Relaxed structures from a DFT study of Bi on Si's site next to In on Si's site in Si (Fd-3m)

They can include metastable forms, forms that only their symmetry keeps from distorting, and reference structures, such as a clean host or a free molecule. Many lattices were held, and may come from another functional. Learned potentials proposed many of the starting structures, and made any amorphous part.

A supercell with the defect (1 Bi, 1 In and 214 Si atoms), relaxed in r2SCAN:
216
Lattice="16.3327 0 0 0 0 16.3327 0 -16.3327 0" pbc="T T T"
Si 0.683 -15.65 0.685
Si 11.567 -15.652 0.682
Si 6.133 -15.649 0.686
Si 3.408 -12.926 0.683
Si 8.847 -12.929 0.68
Si 14.289 -12.929 0.682
Si 0.684 -10.206 0.682
Si 6.125 -10.208 0.682
Si 11.567 -10.209 0.68
Si 3.406 -7.486 0.683
Si 8.845 -7.488 0.682
Si 14.287 -7.495 0.686
Si 0.681 -4.767 0.683
Si 6.124 -4.768 0.683
Si 11.564 -4.77 0.682
Si 3.405 -2.043 0.684
Si 8.843 -2.045 0.684
Si 14.288 -2.045 0.685
Si 4.767 -14.288 2.04
Si 10.208 -14.289 2.04
Si 15.652 -14.288 2.04
Si 2.047 -11.557 2.033
Si 7.486 -11.568 2.041
Si 12.928 -11.569 2.04
Si 15.651 -8.859 2.029
Si 4.766 -8.845 2.043
Si 10.207 -8.848 2.041
Si 2.045 -6.126 2.042
Si 7.484 -6.127 2.043
Si 12.927 -6.128 2.039
Si 4.765 -3.406 2.042
Si 10.197 -3.408 2.033
Si 15.652 -3.406 2.042
Si 2.045 -0.68 2.042
Si 7.497 -0.679 2.03
Si 12.927 -0.68 2.04
Si 3.408 -15.65 3.398
Si 14.292 -15.653 3.401
Si 8.841 -15.649 3.395
Si 0.682 -12.909 3.381
Si 6.125 -12.929 3.402
Si 11.567 -12.929 3.399
Si 3.406 -10.206 3.403
Si 8.846 -10.208 3.402
Si 14.287 -10.204 3.395
Si 0.684 -7.515 3.375
Si 6.123 -7.484 3.405
Si 11.567 -7.487 3.402
Si 3.399 -4.761 3.408
Si 8.844 -4.768 3.404
Si 14.287 -4.77 3.398
Si 0.682 -2.045 3.4
Si 6.151 -2.045 3.376
Si 11.547 -2.044 3.381
Si 2.042 -14.259 4.731
Si 15.655 -11.553 4.747
Si 15.653 -6.171 4.717
Si 12.899 -3.402 4.731
Si 4.808 -0.682 4.719
Si 10.192 -0.683 4.747
Si 7.487 -14.288 4.76
Si 12.929 -14.29 4.758
Si 4.766 -11.567 4.761
Si 10.208 -11.569 4.76
Si 2.045 -8.846 4.762
Si 7.485 -8.845 4.761
Si 12.927 -8.848 4.76
Si 4.762 -6.122 4.766
Si 10.206 -6.127 4.761
Si 2.038 -3.399 4.77
Si 7.486 -3.406 4.762
Si 15.654 -0.683 4.758
Si 6.129 -15.65 6.12
Si 0.689 -15.615 6.077
Si 11.543 -15.649 6.101
Si 3.406 -12.927 6.122
Si 8.844 -12.926 6.12
Si 14.287 -12.905 6.101
Si 0.681 -10.205 6.122
Si 6.124 -10.206 6.121
Si 11.564 -10.206 6.119
Si 3.399 -7.481 6.128
Si 8.844 -7.486 6.122
Si 14.287 -7.491 6.12
Si 0.658 -4.821 6.069
Si 6.119 -4.761 6.128
Si 11.565 -4.768 6.122
Si 14.254 -2.051 6.078
Si 3.456 -2.021 6.071
Si 8.844 -2.043 6.122
Si 15.517 -3.544 7.344
Si 2.184 -0.54 7.343
Si 15.662 -14.253 7.446
Si 12.892 -0.688 7.446
Si 4.797 -14.259 7.486
Si 10.2 -14.287 7.482
Si 2.046 -11.565 7.481
Si 7.494 -11.557 7.48
Si 12.926 -11.561 7.482
Si 10.197 -8.855 7.481
Si 4.766 -8.846 7.482
Si 15.652 -8.846 7.482
Si 12.899 -6.156 7.486
Si 2.038 -6.118 7.489
Si 7.485 -6.126 7.482
Si 4.758 -3.399 7.49
Si 10.205 -3.406 7.482
Si 7.485 -0.68 7.483
In 0.925 -2.282 8.603
Si 14.14 -15.499 8.723
Si 8.842 -15.65 8.844
Si 3.45 -15.615 8.839
Si 0.679 -12.919 8.848
Si 6.147 -12.909 8.845
Si 11.534 -12.896 8.842
Si 3.406 -10.205 8.846
Si 8.845 -10.206 8.844
Si 14.289 -10.204 8.844
Si 0.683 -7.489 8.845
Si 6.153 -7.515 8.844
Si 11.548 -7.508 8.845
Si 8.844 -4.767 8.847
Si 14.256 -4.81 8.839
Si 6.127 -2.045 8.845
Si 11.558 -2.04 8.848
Si 3.459 -4.821 8.869
Si 2.081 -14.253 10.198
Si 7.487 -14.288 10.208
Si 12.875 -14.236 10.213
Si 4.781 -11.554 10.205
Si 10.192 -11.552 10.21
Si 15.653 -11.558 10.207
Si 7.499 -8.859 10.209
Si 2.045 -8.846 10.208
Si 12.927 -8.848 10.208
Si 4.811 -6.171 10.207
Si 10.193 -6.142 10.206
Si 15.655 -6.13 10.205
Si 7.485 -3.406 10.208
Si 12.892 -3.442 10.199
Si 4.769 -0.683 10.206
Si 10.198 -0.681 10.207
Bi 15.642 -0.675 10.218
Si 2.184 -3.544 10.343
Si 6.126 -15.653 11.568
Si 11.558 -15.655 11.567
Si 3.426 -12.905 11.573
Si 8.846 -12.929 11.571
Si 14.293 -12.919 11.567
Si 0.683 -10.204 11.572
Si 6.133 -10.204 11.573
Si 11.568 -10.207 11.57
Si 3.408 -7.491 11.572
Si 8.842 -7.495 11.573
Si 14.292 -7.488 11.568
Si 0.688 -4.809 11.604
Si 6.13 -4.77 11.573
Si 11.543 -4.788 11.573
Si 3.449 -2.051 11.606
Si 8.842 -2.045 11.572
Si 0.805 -15.499 11.72
Si 14.134 -2.168 11.726
Si 4.77 -14.29 12.931
Si 10.206 -14.289 12.932
Si 2.046 -11.561 12.934
Si 7.488 -11.569 12.932
Si 12.928 -11.567 12.932
Si 4.767 -8.848 12.933
Si 10.209 -8.849 12.932
Si 15.652 -8.848 12.933
Si 7.488 -6.129 12.933
Si 12.929 -6.131 12.931
Si 10.2 -3.407 12.934
Si 7.487 -0.68 12.933
Si 15.647 -14.236 12.985
Si 2.041 -6.156 12.961
Si 4.796 -3.402 12.961
Si 15.661 -3.442 12.968
Si 2.081 -0.688 12.968
Si 12.873 -0.674 12.987
Si 8.846 -15.652 14.293
Si 14.293 -15.655 14.303
Si 3.426 -15.649 14.317
Si 0.686 -12.896 14.326
Si 6.128 -12.929 14.293
Si 11.569 -12.931 14.291
Si 3.408 -10.206 14.296
Si 8.847 -10.209 14.293
Si 14.29 -10.207 14.292
Si 0.682 -7.508 14.312
Si 6.125 -7.487 14.293
Si 11.567 -7.49 14.293
Si 3.406 -4.767 14.294
Si 8.845 -4.77 14.296
Si 14.287 -4.788 14.317
Si 0.679 -2.04 14.302
Si 6.147 -2.043 14.313
Si 11.533 -2.048 14.327
Si 2.046 -14.287 15.66
Si 7.488 -14.289 15.652
Si 12.928 -14.289 15.654
Si 4.768 -11.569 15.652
Si 10.208 -11.569 15.652
Si 15.65 -11.552 15.668
Si 2.047 -8.855 15.663
Si 7.487 -8.848 15.653
Si 12.928 -8.849 15.652
Si 4.766 -6.127 15.654
Si 10.208 -6.129 15.652
Si 15.655 -6.142 15.668
Si 2.045 -3.406 15.655
Si 7.494 -3.408 15.663
Si 12.926 -3.407 15.66
Si 4.78 -0.683 15.668
Si 10.19 -0.679 15.67
Si 15.653 -0.681 15.662

A supercell with the defect (1 Bi, 1 In and 510 Si atoms), relaxed in r2SCAN:
512
Lattice="21.7769 0 0 0 0 21.777 0 -21.777 0" pbc="T T T"
Si 0.682 -21.096 0.679
Si 6.123 -21.097 0.679
Si 11.569 -21.096 0.679
Si 17.013 -21.096 0.68
Si 3.403 -18.375 0.681
Si 8.846 -18.374 0.68
Si 14.291 -18.374 0.679
Si 19.736 -18.373 0.679
Si 0.68 -15.652 0.68
Si 6.125 -15.652 0.681
Si 11.568 -15.652 0.68
Si 17.013 -15.647 0.675
Si 3.403 -12.93 0.681
Si 8.847 -12.93 0.681
Si 14.291 -12.929 0.679
Si 19.735 -12.93 0.68
Si 0.68 -10.208 0.681
Si 6.125 -10.208 0.681
Si 11.569 -10.208 0.681
Si 17.013 -10.215 0.673
Si 3.402 -7.486 0.681
Si 8.847 -7.486 0.68
Si 14.291 -7.488 0.679
Si 19.736 -7.485 0.68
Si 0.68 -4.765 0.68
Si 6.125 -4.763 0.68
Si 11.567 -4.765 0.678
Si 17.013 -4.765 0.68
Si 3.41 -2.041 0.674
Si 8.841 -2.042 0.675
Si 14.291 -2.042 0.68
Si 19.736 -2.042 0.68
Si 4.764 -19.735 2.041
Si 10.207 -19.735 2.04
Si 15.653 -19.733 2.039
Si 21.097 -19.734 2.038
Si 2.042 -17.013 2.041
Si 7.486 -17.013 2.041
Si 12.93 -17.012 2.04
Si 18.376 -17.002 2.03
Si 4.764 -14.291 2.042
Si 10.208 -14.291 2.041
Si 15.653 -14.288 2.038
Si 21.097 -14.29 2.041
Si 2.042 -11.569 2.041
Si 7.486 -11.569 2.042
Si 12.93 -11.57 2.041
Si 18.374 -11.569 2.041
Si 15.651 -8.861 2.027
Si 4.763 -8.847 2.041
Si 10.207 -8.847 2.041
Si 21.097 -8.847 2.042
Si 2.041 -6.125 2.042
Si 7.485 -6.125 2.041
Si 12.928 -6.126 2.038
Si 18.375 -6.126 2.041
Si 4.764 -3.403 2.041
Si 10.197 -3.405 2.03
Si 15.651 -3.404 2.04
Si 21.097 -3.403 2.041
Si 2.055 -0.68 2.028
Si 7.483 -0.681 2.038
Si 12.928 -0.681 2.039
Si 18.376 -0.68 2.04
Si 3.404 -21.096 3.401
Si 8.839 -21.095 3.396
Si 14.292 -21.098 3.4
Si 19.739 -21.095 3.398
Si 0.681 -18.374 3.402
Si 6.124 -18.374 3.402
Si 11.568 -18.374 3.4
Si 17.014 -18.355 3.382
Si 3.403 -15.652 3.403
Si 8.846 -15.652 3.402
Si 19.736 -15.651 3.401
Si 14.289 -15.645 3.396
Si 0.681 -12.93 3.402
Si 6.125 -12.93 3.403
Si 11.568 -12.93 3.402
Si 17.013 -12.93 3.402
Si 3.403 -10.208 3.403
Si 8.847 -10.208 3.403
Si 14.291 -10.21 3.401
Si 19.736 -10.209 3.403
Si 0.679 -7.485 3.404
Si 6.124 -7.486 3.402
Si 11.569 -7.486 3.402
Si 17.015 -7.512 3.376
Si 3.403 -4.765 3.403
Si 8.845 -4.765 3.401
Si 14.289 -4.767 3.397
Si 19.732 -4.761 3.406
Si 0.706 -2.044 3.377
Si 6.124 -2.041 3.402
Si 11.55 -2.042 3.382
Si 17.015 -2.044 3.399
Si 18.373 -19.706 4.734
Si 15.654 -16.999 4.749
Si 15.653 -6.168 4.721
Si 12.901 -3.401 4.734
Si 10.194 -0.683 4.749
Si 21.138 -0.682 4.722
Si 2.045 -19.734 4.763
Si 7.484 -19.735 4.762
Si 12.93 -19.735 4.758
Si 4.765 -17.013 4.763
Si 10.208 -17.013 4.762
Si 21.098 -17.011 4.762
Si 2.042 -14.29 4.763
Si 7.486 -14.291 4.764
Si 12.93 -14.289 4.762
Si 18.375 -14.29 4.763
Si 4.764 -11.569 4.764
Si 10.207 -11.57 4.763
Si 15.652 -11.569 4.763
Si 21.097 -11.57 4.763
Si 12.928 -8.85 4.763
Si 2.041 -8.847 4.764
Si 7.485 -8.847 4.763
Si 18.375 -8.848 4.763
Si 4.764 -6.126 4.763
Si 10.205 -6.126 4.763
Si 21.095 -6.123 4.766
Si 2.043 -3.403 4.763
Si 7.485 -3.404 4.763
Si 18.371 -3.4 4.768
Si 4.764 -0.681 4.763
Si 15.654 -0.683 4.757
Si 0.685 -21.095 6.121
Si 6.124 -21.096 6.124
Si 11.546 -21.093 6.103
Si 17.02 -21.063 6.08
Si 3.405 -18.373 6.124
Si 8.843 -18.372 6.122
Si 14.288 -18.351 6.103
Si 19.738 -18.372 6.122
Si 0.682 -15.651 6.124
Si 6.124 -15.651 6.125
Si 11.567 -15.648 6.122
Si 17.013 -15.65 6.123
Si 3.403 -12.93 6.125
Si 8.846 -12.929 6.125
Si 14.291 -12.929 6.124
Si 19.736 -12.929 6.125
Si 0.68 -10.209 6.124
Si 6.125 -10.208 6.125
Si 11.567 -10.21 6.124
Si 17.013 -10.208 6.124
Si 3.403 -7.485 6.124
Si 8.845 -7.487 6.124
Si 14.289 -7.491 6.121
Si 19.732 -7.483 6.128
Si 0.678 -4.761 6.128
Si 6.124 -4.764 6.125
Si 11.566 -4.766 6.122
Si 16.994 -4.818 6.071
Si 3.403 -2.042 6.124
Si 8.844 -2.041 6.123
Si 14.258 -2.049 6.081
Si 19.788 -2.023 6.072
Si 15.519 -3.542 7.346
Si 18.514 -0.544 7.346
Si 15.662 -19.699 7.448
Si 12.894 -0.689 7.448
Si 4.764 -19.735 7.486
Si 10.201 -19.733 7.483
Si 21.126 -19.706 7.487
Si 2.053 -17.002 7.484
Si 7.484 -17.012 7.486
Si 12.927 -17.006 7.483
Si 18.378 -17.009 7.482
Si 4.766 -14.288 7.486
Si 10.207 -14.289 7.486
Si 15.653 -14.289 7.485
Si 21.097 -14.29 7.485
Si 2.042 -11.569 7.486
Si 7.483 -11.571 7.486
Si 12.93 -11.569 7.486
Si 18.375 -11.568 7.486
Si 10.197 -8.858 7.484
Si 4.764 -8.847 7.486
Si 15.652 -8.848 7.484
Si 21.097 -8.848 7.485
Si 12.902 -6.153 7.487
Si 2.043 -6.126 7.485
Si 7.485 -6.125 7.485
Si 18.371 -6.121 7.489
Si 4.763 -3.403 7.486
Si 10.205 -3.406 7.483
Si 21.092 -3.4 7.489
Si 2.043 -0.68 7.485
Si 7.484 -0.681 7.485
In 17.257 -2.283 8.603
Si 14.139 -20.944 8.724
Si 3.403 -21.096 8.847
Si 8.842 -21.095 8.845
Si 19.78 -21.063 8.84
Si 0.701 -18.355 8.846
Si 6.124 -18.374 8.847
Si 17.012 -18.364 8.848
Si 11.535 -18.34 8.842
Si 3.408 -15.647 8.847
Si 8.837 -15.642 8.846
Si 14.289 -15.648 8.845
Si 19.737 -15.65 8.847
Si 0.681 -12.93 8.847
Si 6.124 -12.93 8.847
Si 11.568 -12.93 8.847
Si 17.013 -12.929 8.847
Si 3.41 -10.215 8.847
Si 8.841 -10.213 8.847
Si 14.291 -10.208 8.847
Si 19.736 -10.208 8.847
Si 0.707 -7.512 8.845
Si 6.124 -7.487 8.847
Si 11.55 -7.506 8.846
Si 17.015 -7.49 8.845
Si 3.403 -4.765 8.847
Si 8.844 -4.766 8.847
Si 14.259 -4.807 8.84
Si 0.684 -2.044 8.845
Si 6.124 -2.042 8.847
Si 11.559 -2.04 8.848
Si 19.789 -4.818 8.866
Si 2.044 -19.733 10.208
Si 7.484 -19.734 10.208
Si 12.876 -19.681 10.215
Si 18.412 -19.699 10.198
Si 4.764 -17.012 10.208
Si 10.189 -16.994 10.21
Si 15.653 -17.004 10.207
Si 21.111 -16.999 10.206
Si 2.045 -14.288 10.208
Si 7.482 -14.287 10.207
Si 12.929 -14.289 10.208
Si 18.375 -14.289 10.207
Si 4.767 -11.572 10.207
Si 10.207 -11.569 10.208
Si 15.652 -11.569 10.208
Si 21.097 -11.569 10.208
Si 2.056 -8.861 10.209
Si 7.483 -8.851 10.207
Si 12.928 -8.849 10.207
Si 18.376 -8.848 10.208
Si 21.139 -6.168 10.207
Si 4.764 -6.125 10.208
Si 10.194 -6.14 10.206
Si 15.655 -6.131 10.205
Si 2.043 -3.404 10.209
Si 7.484 -3.404 10.207
Si 12.893 -3.441 10.199
Si 4.763 -0.68 10.208
Si 10.198 -0.681 10.207
Bi 15.643 -0.675 10.217
Si 21.103 -0.683 10.206
Si 18.514 -3.542 10.341
Si 0.683 -21.098 11.568
Si 6.124 -21.097 11.569
Si 11.557 -21.098 11.568
Si 3.404 -18.374 11.569
Si 8.844 -18.373 11.569
Si 14.292 -18.362 11.568
Si 19.757 -18.351 11.572
Si 6.125 -15.652 11.569
Si 0.687 -15.645 11.571
Si 11.567 -15.649 11.569
Si 17.015 -15.648 11.571
Si 3.404 -12.929 11.569
Si 8.846 -12.93 11.569
Si 14.291 -12.93 11.569
Si 19.736 -12.929 11.569
Si 0.682 -10.21 11.569
Si 6.123 -10.21 11.569
Si 11.569 -10.21 11.569
Si 17.014 -10.208 11.569
Si 3.404 -7.488 11.569
Si 8.839 -7.493 11.571
Si 14.292 -7.489 11.568
Si 19.739 -7.491 11.571
Si 0.686 -4.767 11.571
Si 6.124 -4.764 11.569
Si 11.546 -4.786 11.572
Si 17.02 -4.807 11.601
Si 3.403 -2.042 11.569
Si 8.842 -2.044 11.571
Si 19.779 -2.049 11.602
Si 17.136 -20.944 11.721
Si 14.136 -2.166 11.724
Si 4.765 -19.735 12.931
Si 10.204 -19.733 12.932
Si 21.102 -19.735 12.93
Si 2.044 -17.012 12.93
Si 7.485 -17.013 12.931
Si 12.928 -17.009 12.932
Si 18.377 -17.006 12.933
Si 4.764 -14.291 12.93
Si 10.207 -14.29 12.931
Si 15.652 -14.289 12.931
Si 21.098 -14.289 12.93
Si 2.042 -11.57 12.93
Si 7.486 -11.569 12.93
Si 12.93 -11.57 12.93
Si 18.374 -11.569 12.93
Si 21.097 -8.85 12.932
Si 4.765 -8.847 12.93
Si 10.207 -8.849 12.93
Si 15.653 -8.849 12.932
Si 2.045 -6.126 12.932
Si 7.484 -6.126 12.93
Si 12.93 -6.13 12.93
Si 4.764 -3.403 12.93
Si 10.201 -3.406 12.933
Si 2.044 -0.681 12.932
Si 7.484 -0.68 12.931
Si 15.645 -19.681 12.984
Si 18.373 -6.153 12.958
Si 15.661 -3.441 12.967
Si 21.126 -3.401 12.959
Si 12.874 -0.673 12.986
Si 18.412 -0.689 12.966
Si 3.404 -21.096 14.291
Si 8.844 -21.097 14.293
Si 14.292 -21.098 14.303
Si 19.757 -21.093 14.314
Si 0.683 -18.374 14.292
Si 6.124 -18.374 14.292
Si 11.569 -18.374 14.291
Si 17.018 -18.34 14.326
Si 3.403 -15.652 14.292
Si 8.847 -15.652 14.291
Si 14.291 -15.649 14.293
Si 19.738 -15.648 14.293
Si 0.681 -12.93 14.292
Si 6.125 -12.93 14.291
Si 11.568 -12.93 14.292
Si 17.014 -12.93 14.292
Si 3.403 -10.208 14.291
Si 8.846 -10.209 14.292
Si 14.291 -10.209 14.291
Si 19.736 -10.21 14.293
Si 0.681 -7.486 14.291
Si 6.124 -7.487 14.292
Si 11.568 -7.489 14.292
Si 17.014 -7.506 14.31
Si 3.405 -4.765 14.293
Si 8.843 -4.767 14.293
Si 14.288 -4.786 14.314
Si 19.738 -4.766 14.294
Si 0.701 -2.042 14.31
Si 6.124 -2.042 14.292
Si 11.534 -2.046 14.326
Si 17.012 -2.04 14.301
Si 2.044 -19.735 15.653
Si 7.485 -19.734 15.653
Si 12.928 -19.733 15.656
Si 18.377 -19.733 15.659
Si 4.764 -17.013 15.652
Si 10.208 -17.013 15.653
Si 15.65 -16.994 15.672
Si 21.098 -17.013 15.652
Si 2.042 -14.291 15.652
Si 7.486 -14.291 15.652
Si 12.929 -14.29 15.653
Si 18.374 -14.289 15.654
Si 4.764 -11.569 15.652
Si 10.208 -11.569 15.652
Si 15.652 -11.569 15.653
Si 21.097 -11.57 15.653
Si 18.376 -8.858 15.663
Si 2.042 -8.847 15.653
Si 7.486 -8.847 15.652
Si 12.93 -8.849 15.653
Si 4.765 -6.125 15.653
Si 10.208 -6.126 15.652
Si 15.654 -6.14 15.666
Si 21.097 -6.126 15.655
Si 2.053 -3.405 15.663
Si 7.484 -3.403 15.654
Si 12.927 -3.406 15.659
Si 18.377 -3.406 15.655
Si 4.764 -0.681 15.653
Si 10.188 -0.678 15.672
Si 15.653 -0.681 15.662
Si 21.111 -0.683 15.666
Si 0.687 -21.095 17.021
Si 6.125 -21.097 17.014
Si 11.567 -21.097 17.016
Si 17.015 -21.095 17.018
Si 3.403 -18.374 17.014
Si 8.847 -18.375 17.013
Si 14.291 -18.373 17.016
Si 19.738 -18.372 17.017
Si 0.681 -15.652 17.014
Si 6.125 -15.652 17.013
Si 11.569 -15.652 17.013
Si 17.014 -15.642 17.023
Si 3.403 -12.93 17.013
Si 8.847 -12.93 17.013
Si 14.292 -12.93 17.014
Si 19.735 -12.929 17.014
Si 0.68 -10.208 17.013
Si 6.125 -10.208 17.013
Si 11.568 -10.209 17.014
Si 17.013 -10.213 17.019
Si 3.403 -7.486 17.013
Si 8.846 -7.487 17.014
Si 14.289 -7.493 17.021
Si 19.736 -7.487 17.015
Si 0.682 -4.765 17.015
Si 6.124 -4.764 17.014
Si 11.567 -4.767 17.017
Si 17.013 -4.766 17.016
Si 3.408 -2.042 17.019
Si 8.836 -2.043 17.024
Si 14.289 -2.044 17.018
Si 19.737 -2.041 17.016
Si 4.764 -19.736 18.374
Si 10.207 -19.734 18.376
Si 15.652 -19.734 18.376
Si 21.098 -19.735 18.376
Si 2.042 -17.013 18.374
Si 7.486 -17.013 18.374
Si 12.929 -17.013 18.376
Si 18.374 -17.012 18.376
Si 4.764 -14.291 18.374
Si 10.208 -14.291 18.374
Si 15.653 -14.287 18.378
Si 21.096 -14.291 18.374
Si 2.042 -11.569 18.374
Si 7.486 -11.569 18.374
Si 12.931 -11.569 18.374
Si 18.374 -11.571 18.377
Si 15.653 -8.851 18.378
Si 4.764 -8.847 18.374
Si 10.208 -8.847 18.374
Si 21.097 -8.847 18.375
Si 2.042 -6.125 18.375
Si 7.486 -6.124 18.374
Si 12.93 -6.126 18.376
Si 18.375 -6.125 18.376
Si 4.766 -3.402 18.377
Si 10.207 -3.403 18.376
Si 15.653 -3.404 18.376
Si 21.097 -3.404 18.376
Si 2.045 -0.681 18.378
Si 7.481 -0.681 18.379
Si 12.929 -0.68 18.376
Si 18.375 -0.681 18.376
Si 3.404 -21.097 19.737
Si 8.846 -21.097 19.735
Si 14.291 -21.097 19.736
Si 19.736 -21.096 19.736
Si 0.681 -18.374 19.736
Si 6.125 -18.375 19.735
Si 11.568 -18.374 19.736
Si 17.014 -18.374 19.736
Si 3.403 -15.652 19.736
Si 8.847 -15.652 19.735
Si 14.292 -15.652 19.735
Si 19.735 -15.651 19.736
Si 0.68 -12.93 19.736
Si 6.125 -12.93 19.735
Si 11.569 -12.93 19.735
Si 17.013 -12.93 19.736
Si 3.403 -10.208 19.735
Si 8.847 -10.208 19.736
Si 14.291 -10.21 19.737
Si 19.735 -10.208 19.735
Si 0.681 -7.486 19.736
Si 6.125 -7.486 19.736
Si 11.568 -7.487 19.736
Si 17.013 -7.487 19.736
Si 3.403 -4.763 19.735
Si 8.846 -4.764 19.736
Si 14.291 -4.764 19.736
Si 19.736 -4.764 19.736
Si 0.681 -2.041 19.736
Si 6.124 -2.041 19.736
Si 11.568 -2.042 19.736
Si 17.013 -2.042 19.736
Si 2.042 -19.735 21.096
Si 7.486 -19.736 21.096
Si 12.93 -19.735 21.096
Si 18.374 -19.735 21.096
Si 4.764 -17.013 21.096
Si 10.208 -17.013 21.096
Si 15.652 -17.012 21.096
Si 21.097 -17.013 21.096
Si 2.042 -14.291 21.096
Si 7.486 -14.291 21.096
Si 12.931 -14.291 21.096
Si 18.374 -14.288 21.094
Si 4.764 -11.569 21.096
Si 10.208 -11.569 21.096
Si 15.653 -11.572 21.093
Si 21.096 -11.569 21.097
Si 2.042 -8.847 21.097
Si 7.486 -8.847 21.096
Si 12.93 -8.847 21.096
Si 18.374 -8.847 21.096
Si 4.764 -6.124 21.097
Si 10.207 -6.125 21.096
Si 15.652 -6.125 21.096
Si 21.097 -6.126 21.096
Si 2.042 -3.403 21.097
Si 7.483 -3.402 21.094
Si 12.93 -3.403 21.096
Si 18.375 -3.403 21.097
Si 4.766 -0.681 21.094
Si 10.207 -0.681 21.096
Si 15.652 -0.68 21.097
Si 21.097 -0.681 21.096
